DFT results

According to harmonic transition-state theory on r²SCAN+rVV10//rev-vdW-DF2, the surface reaction Si2H6_ads → SiH3SiH2_ads + H_ads on Ir(211) with 12.8 × 10¹⁴ cm⁻² of preadsorbed F (slab cell with a surface area of 1.09 nm²) (remark: the same calculation in rev-vdW-DF2 missed its lab check on clean surfaces' barriers; the layer rearranges into a higher form than its reference, and a lower one may exist; an adsorbate has partly split; an adsorbed state may be short-lived; the barrier may be too low, as DFT didn't follow the whole path; an earlier saddle may be higher) has a lg(k_rev/s⁻¹) at 300 °C, site-normalised, unit coverages of -3.2.
At the HSE06 level, a Pd_Si center in beta-Si3N4 (charge 0, spin 1, about C1 symmetry, nucleus: Pd with 4 N at 1.88 to 2.05 Å, part of the defect and with the most spin) (remark: the ground state is unsure) shows an atomic spin population (Voronoi partitioning) of 0.828 electrons, a spin-up minus spin-down s occupation in the atom's PAW sphere of -0.004 electrons, a Np↑ − Np↓ in the atom's PAW sphere of 0.043 electrons, a d contribution to the site's PAW-sphere spin magnetisation of 0.731 electrons and a f-orbital spin population in the atom's PAW sphere of 0.002 electrons.
According to HSE06//r²SCAN+rVV10, S-substituted amorphous Al2O3 (5.4 O/nm² replaced, initially bare surface) (1.11 nm² slab cell) (remark: a rebuilt layer, which a real surface needn't reach; one patch of a glass that a learned potential made) has a valence band edge of the top half of the slab, referenced to the vacuum level of -7.41 eV and a LUMO energy of the top half of the slab with respect to the vacuum level of -3.73 eV.
According to r²SCAN with semicore states, a Ga atom (bonded to 5 O at 1.84 to 2.05 Å) in a-In-Ga-O (cation ratio In:Ga = 1:2) (pristine, quenched model 5) (remark: such values missed their lab check; a learned potential made the glass) has a ⁷¹Ga C_Q of -16.1 MHz.
At the PBEsol ΔSCF on r²SCAN+rVV10 geometries level, a C atom (in a molecule with no bond to the surface; bonded to 2 H, N and C) of intact adsorbed (3-aminopropyl)triethoxysilane on silylated SiO2 (α-cristobalite, (101) face) with 2.4 –OSi(CH₃)₃ and 2.4 residual OH per nm² (adsorption density 0.61 nm⁻²) (remark: not checked against measurements; one of several forms of this termination) shows a core-level C 1s binding-energy shift (relative to C bonded to 2 H, N and C in gaseous APTES) of -0.56 eV.
At the B3LYP-D4/C-PCM with no outer waters level, [Ge(H3SiO4)2(OH)4]2− in water (octahedral, singlet, ligand bound by 2 O, protonated at O ×6; ligand, in any protonation state: silicate) shows a maximum harmonic vibrational wavenumber of 3819 cm^-1.
At the ωB97M-V/SMD//B3LYP-D4 with no outer waters level, aqueous [Sn(C6H6O7)(H2O)] (distorted seesaw, singlet, ligand bound by 1 alcohol OH and 2 carboxyl O, protonated at carboxyl O and coordinated alcohol O; ligand, in any protonation state: citrate) shows a HOMO energy of -9.775 eV, an orbital energy of the possibly diffuse LUMO of 0.723 eV, a continuum solvation energy of -157.4 kJ/mol and an electric dipole moment of 9.30 D.
At the HSE06 ΔSCF on r²SCAN+rVV10 geometries level, a surface Hf atom (bonded to 6 O, and to F of the adsorbate; 1.6 Å below the adsorbate-free surface's top heavy atom) beside reacted WF6 (split into F5H2NW (with NH2 from the slab, on Hf and O) and F (on Hf)) on aminated monoclinic HfO2(001), with 3.8 bridging NH2 and 3.8 bridging OH per nm² (coverage 0.95 per nm²) (remark: its lab check passed, but had no case like this; the surface is metastable, as it has a lower form; its calibration, in a metal, may not carry over; other products may be lower; less sure for a transition metal in a compound) shows an EB(Hf 4f7/2) (adsorbate-free surface E_vac = 0, calibrated to one experimental line) of 21.24 eV.
According to transition-state theory on ωB97M-V//r²SCAN+rVV10, the reaction NH3(g) → NH2* + H* (dissociative adsorption; NH2 goes to the Ga atom and H to the N atom) at two bonded surface atoms (bare Ga and bare N) on bare GaN (10-10) slab subjected to −1.5% in-plane strain (in-plane supercell area 1.28 nm²) (remark: r2SCAN+rVV10 missed its lab check on barriers) has a lg(k/s⁻¹), adsorbed state → TS, at 700 °C of 8.8, a lg(k/s⁻¹), adsorbed state → TS, at 900 °C of 9.6 and a lg(k/s⁻¹), adsorbed state → TS, at 1100 °C of 10.2.
According to harmonic transition-state theory on rev-vdW-DF2, the reaction CH3CHCH2N(CH3)CH3* → CH3CHCHN(CH3)CH3* + H* on Al-terminated Ni2Al3(10-11) (remark: this method missed its lab check on barriers) has a log10 kf(200 °C) in s⁻¹ of 1.4, a log10 kf(300 °C) in s⁻¹ of 3.7, a log10 kf(400 °C) in s⁻¹ of 5.4 and a lg(k_rev/s⁻¹) at 300 °C, site-normalised, unit coverages of 1.6.
At the ωB97X-D3(BJ) level, the homogeneous gas-phase protolytic reaction between SiHCl2NH2 and NH3 producing SiCl2(NH2)2 and H2 shows a r_Si–N (new bond in product 1) of 1.69 Å, a Mayer bond order (MBO) of the newly formed Si–N bond in the first product of 1.29, a Hirshfeld partial charge on the Si atom of the first product of 0.42 e, a newly formed H–H bond length in the second product of 0.76 Å and a Mayer bond index for the second product's new H-H bond of 1.00.
According to RPBE, V in Im-3m (stretched along [100], otherwise unconstrained) has a true tensile stress σ at ε = 1% of 1.55 GPa, a true tensile stress σ at ε = 2.5% of 3.78 GPa and a true tensile stress σ at ε = 5% of 7.20 GPa.
According to RPBE, Cl substituting for Si at the coincidence interface of Si-terminated CoSi2(111) with bcc Ta(110) (area per solute 1.22 nm², surface cell ratio 5:8, relative rotation 24.7°, residual Ta strain 0.5% / -1.5%) (remark: not checked against measurements; an idealized interface, with no sites tried inside the Ta) has a minimum segregation energy over all sites, relative to a substitutional site in bulk CoSi2 (negative if bound) of -0.64 eV.
According to r²SCAN+rVV10, a free-standing (-111) slab of monoclinic (P21/c) ZrO2 with 6 cation layers (unpassivated, 44 Å² cell containing 2 Sc_Zr and 1 oxygen vacancy, dopants in the first cation layer at the surface) (remark: this method missed its lab check) has an energy of segregation from the centre of the film (negative if favourable) of -0.663 eV per Sc.
According to r²SCAN+rVV10, the removal of one surface atom as NF3(g) on initially bare c-TaN(100), with 7.8 N per nm² each exchanged for 3 F (0.77 nm² slab cell) (remark: not checked against measurements; a rebuilt layer, which a real surface needn't reach; an upper bound; r2SCAN+rVV10's magnetism here may be an artefact; the slab may be too thin; the starting surface has a lower form) has a removal energy at the easiest site found, with any ligands taken from the surface of 16.15 eV.
According to DD-PBE0 on HSE06 geometries, Al on Y's site next to Ca on Y's site in cubic Y2O3 in Ia-3 (charge 0, spin 1/2, on the Y site with 6 O at a mean 2.28 Å and the Y site with 6 O at a mean 2.28 Å, about C1 symmetry, nucleus: Al with 4 O at 1.83 to 1.88 Å, part of the defect, 2.86 Å from the atom with the most spin) (remark: a lower, rearranged state exists) has a quadrupole coupling constant CQ(²⁷Al) of -4.21 MHz and an atomic spin population (Voronoi partitioning) of -0.006 electrons.
At the r²SCAN+rVV10//rev-vdW-DF2 level, Mo(cyclo[CCHCHCHCHCH])(CO)3 adsorbed on Mo(110) precovered with 11.4 O per nm² (slab cell with a surface area of 1.75 nm²) (remark: the same calculation in rev-vdW-DF2 missed its lab check on clean surfaces; an adsorbate's ring lies on the surface, and has nearly left its metal; the layer has a lower arrangement that the search missed) shows an adsorption energy relative to that on the clean surface (positive = destabilized) of 4.24 eV.
According to r2SCAN, an extra Co atom in amorphous AlN (charge +1, mean over cells' lowest sites) (remark: a learned potential made the glass) has a QTAIM charge of Co of 0.35 e and a total spin moment of the cell of 2 Bohr magnetons.
According to PBEsol, Mg diffusion along the coincident-site Cu(111)/Al2O3(0001) heterointerface (Al-terminated α-Al2O3) (coincidence-site match of 13:4 surface cells, θ = 13.9°, Al2O3 strain -4.2%, -4.2%) (remark: the same calculation in r2SCAN missed its lab check; an idealized interface; the cell's two interfaces act on each other across the thin layer) has a ΔE_sub of Mg relative to the most stable Mg state there of 0.00 eV.
At the r2SCAN level, Pd on C's site in Si2CN4 in Aea2 (remark: the spin is unsure) shows an unpaired electron count at charge +1 of 3, an unpaired electron count at charge -1 of 1, an unpaired electron count at charge -2 of 2 and an unpaired electron count at charge -3 of 1.
According to LAK on r²SCAN geometries, an O atom (bonded to 1 In and 2 Zn at 1.84 to 2.09 Å) in a-In-Zn-O (cation ratio In:Zn = 1:1) (pristine, quenched model 5) (remark: such values missed their lab check; a learned potential made the glass) has an electric quadrupole coupling constant C_Q of the O-17 nucleus of 4.71 MHz.
At the RPBE ΔSCF on r²SCAN+rVV10 geometries level, a W atom (bonded to O and 4 Cl, and to Ni of the surface) of intact adsorbed WOCl4 on bare NiAl(110) surface (adsorption density 1.08 nm⁻²) (remark: its lab check passed, but had no case like this; partly dissociated, with a bond stretched by over 18%; its calibration, in a metal, may not carry over; less sure for a transition metal in a compound) shows an EB(W 4f7/2) (EF = 0, calibrated to one experimental line) of 32.76 eV.
At the RPBE//r²SCAN+rVV10 level, the reaction SiH3Cl(g) → SiH2Cl* + H* (dissociative adsorption; SiH2Cl goes to the Ge atom and H to the Sn atom) at the two atoms of one dimer (bare Ge and bare Sn) on otherwise H-covered Ge(001)-2×1 (2.56 nm² cell) (remark: not checked against measurements) shows a binding energy before reaction (negative if bound) of 0.17 eV and a reaction energy ΔE, separated reactants → product of -0.57 eV.
At the harmonic transition-state theory on optB88-vdW//rev-vdW-DF2 level, the elementary step SiH4(ads) → SiH3(ads) + H(ads) on PF3-precovered (2.9 nm⁻²) δ-Ni2Si(100) with Ni termination, indexed in the b < a < c setting (slab cell with a surface area of 1.05 nm²) (remark: the same calculation in rev-vdW-DF2 missed its lab check on clean surfaces' barriers) shows a log10 kf(200 °C) in s⁻¹ of 13.0, a log10 kf(300 °C) in s⁻¹ of 13.0, a log10 kf(400 °C) in s⁻¹ of 13.0 and a log10 of the reactive sticking coefficient at 300 °C, neglecting site blocking by the layer of 0.0.
At the BEEF-vdW on rev-vdW-DF2 geometries level, an ordered monolayer of the silanetriol C8H20O3Si (O-H* + R-Si(OH)3 → O-Si(OH)2R* + H2O, R = octyl) on hydroxylated monoclinic ZrO2(-111), with 4.5 bridging OH per nm² (remark: this kind of calculation missed its lab check; the silanes aren't cross-linked; at one density or more, includes a rearrangement of the surface; at one density or more, protons moved, so the layer isn't quite the equation's product) shows a grafting density that minimizes the energy per molecule (candidates 2.25 and 4.51) of 2.25 molecules/nm².
According to PBEsol ΔSCF on r²SCAN geometries, the (S_N–Si_Al) defect complex in aluminum nitride (AlN) (charge 0, atom: S with 3 Al at 2.20 to 2.24 Å and 1 Si at 2.50 Å, part of the defect) (remark: such values missed their lab check, which had only other elements) has a S 2p core-level binding energy shift relative to substitutional S on the N site in charge state +1 of -0.90 eV.
At the r²SCAN+rVV10//rev-vdW-DF2 level, the reaction Ru(C6H6)(chd)* → Ru(cyclo[CCHCHCHCHCH])(chd)* + H* on Al-terminated RuAl(100) precovered with 1.2 chd per nm² (1.61 nm² cell, chd: 1,3-cyclohexadiene) (remark: the same calculation in rev-vdW-DF2 missed its lab check on clean surfaces' barriers; the barrier may be too low, as DFT didn't follow the whole path) shows a transition-state energy relative to the adsorbed reactant of 0.93 eV and a coverage-induced shift of the transition-state energy from its clean-surface value, both relative to the gas phase of -0.10 eV.
According to r²SCAN+rVV10, the etch step (*Si)2(*SiI)SiI + Br(g) → (*Si)2SiIBr + *SiI• (Br• breaking the Si-Si dimer bond) on dimer-reconstructed Si(100)-(2×1) surface with each dimer atom capped by one I (1.18 nm² slab cell) (remark: a ligand bridges two atoms, which the equation doesn't show; includes the strain of a crowded layer) has a new Si–Br bond length in the product of 2.33 Å.
According to rev-vdW-DF2, the bond scission of adsorbed CH2CHCCH that gives CHCHCCH* and H* on rhodium (100) (remark: not checked against measurements) has a reaction energy with each species adsorbed separately of -0.12 eV.
At the r²SCAN+rVV10 level, a loss peak (mostly the Si-H stretch of SiH3 bonded to O; the lower in wavenumber of 2 such) in the infrared difference spectrum (after less before, reacting groups only, field normal to the surface, 20 cm-1 line width) of the step O-SiH3* + H2O → O-SiH2(OH)* + H2 (earlier: SiH3(NiPr2) binds at O-H and loses NiPr2 as HNiPr2) on amorphous InGaZnO4 surface with 6.9 OH groups per nm² (1.2 nm² per periodic cell) (remark: such values missed their lab check in r2SCAN+rVV10; one small patch, and a learned potential made the glass; the product may have lower forms) shows a harmonic vibrational frequency of 2167 cm^-1.
At the HSE06 ΔSCF on r²SCAN geometries level, the (O_S–Ti_Mo) defect complex in 2H-MoS2 in P6_3/mmc (2H polytype, at the measured lattice, charge -2, atom: Ti with 1 O at 2.02 Å and 5 S at 2.41 to 2.42 Å, part of the defect) (remark: such values missed their lab check, which had only other elements) shows a Ti 2p core-level binding energy shift relative to substitutional Ti on the Mo site in charge state -2 of 0.24 eV.
At the r²SCAN with semicore states level, an O atom (bonded to 2 In and 2 Ga at 2.00 to 2.16 Å) in a-In-Ga-O (cation ratio In:Ga = 3:1) (pristine, quenched model 6) (remark: such values missed their lab check; a learned potential made the glass) shows an electric quadrupole coupling constant C_Q of the O-17 nucleus of -1.63 MHz.